compound & space group & case & functional & calculated band gap [eV] & observed \\
\hline
Ag3NbO4 & I-42m & - & r²SCAN+rVV10 & 0.6 & - \\
CsRbMnF5 & Pmmm & - & DFT-HSE06 & 3.1 & - \\
Hg3Zn2Te5 & Cm & - & DFT-HSE06 & 0.7 & - \\
K2GeF6 & P-3m1 & - & vdW-DF-cx & 5.6 & - \\
Ru4FeAl3 & P4/mmm & -2.25% uniaxial strain along [001] & DFT-PBEsol & 0.0 & - \\
CdGeI4 & C2/m & at 6 GPa & r²SCAN+rVV10 & 1.8 & - \\
2H delafossite CuCrO2 & - & -0.75% biaxial strain in the (0001) plane & TM & 1.3 & unstrained CuCrO2 (R-3m): band gap 3.2 eV \\
TiFeN & P4/nmm & spins up-down-up-down & DFT-HSE06 & 0.0 & - \\
BaFeSO6 & P312 & - & M08-SO & 5.8 & - \\
Mg4ZnSeTe4 & R3m & - & mBEEF & 2.2 & - \\
W3MoO12 & I4mm & -2.4% uniaxial strain along [100] & vdW-DF3-opt2 & 0.4 & - \\
BaAgPO4 & P-421m & - & DFT-HSE06 & 3.7 & - \\